DFT results

Task: estimate the r²SCAN result for Cr1 Li1 O4 Rb1 (P31c, no. 159) (remark: without LO-TO splitting).
Answer: highest-frequency Γ mode without LO–TO splitting 991 cm⁻¹

Task: estimate the r2SCAN+U result for Mn1 O8 Ta1 Zr2 (C2/m, no. 12) (at a temperature of 600 K).
Answer: frequency at which the normalised accumulated lattice thermal conductivity for 100 nm crystallites reaches 50% 96 cm⁻¹ and frequency at which the normalised accumulated lattice thermal conductivity for 100 nm crystallites reaches 90% 315 cm⁻¹

Q: What does HSE06 with spin–orbit coupling give for holes in Li2 Sb1 (P$\bar{6}$2c, no. 190)?
A: The thermopower S with 1e+18 carriers/cm³ at 900 K is 10 μV/K, the thermopower S with 1e+19 carriers/cm³ at 900 K is 10 μV/K, the thermopower S with 1e+20 carriers/cm³ at 900 K is 9 μV/K and the thermopower S with 1e+21 carriers/cm³ at 900 K is 0 μV/K.

Task: estimate the r2SCAN with spin–orbit coupling result for electrons in Cs2LiY(BH4)6 (Fm-3).
Answer: thermopower S with 1e+18 carriers/cm³ at 600 K -757 μV/K, thermopower S with 1e+19 carriers/cm³ at 600 K -558 μV/K, thermopower S with 1e+20 carriers/cm³ at 600 K -360 μV/K and thermopower S with 1e+21 carriers/cm³ at 600 K -165 μV/K

Task: estimate the r²SCAN result for K3O(NO2) (I4cm).
Answer: maximum longitudinal piezoelectric coefficient e$_{33}$* 0.24 C/m², piezoelectric coefficient d$_{33}$ maximized over crystal orientation 5.8 pC/N, highest piezoelectric d constant for shear deformation 6.7 pC/N, absolute value of the hydrostatic piezoelectric charge coefficient 0.9 pC/N, maximum longitudinal g coefficient 65.6 mV m/N and highest thickness coupling coefficient k_t² 1.2 %

Task: estimate the r²SCAN result for P1 Rh1 Sb1 (P2$_1$/c, no. 14).
Answer: calculated band gap E$_g$ 0.54 eV

Task: estimate the r²SCAN result for Al1 As1 S1 Zn1 (R3m, no. 160).
Answer: total (electronic + ionic) dielectric constant 9.8

Task: estimate the r2SCAN+rVV10 result for Al2 Mg3 Se6 (R3, no. 146).
Answer: vibrational Helmholtz energy A$_{vib}$ at 50 K 37 meV atom⁻¹, vibrational Helmholtz energy A$_{vib}$ at 100 K 33 meV atom⁻¹, vibrational Helmholtz energy A$_{vib}$ at 200 K 14 meV atom⁻¹, vibrational Helmholtz energy A$_{vib}$ at 298 K -14 meV atom⁻¹, vibrational Helmholtz energy A$_{vib}$ at 600 K -144 meV atom⁻¹ and vibrational Helmholtz energy A$_{vib}$ at 1000 K -374 meV atom⁻¹